First-principles data

[ωB97X-D3(BJ)] gaseous RuCl3(NH2)⁻, quartet, anion of: amidotrichlororuthenium (remark: a ground state's spin is unsure): largest Cl-Ru-N angle = 180 degrees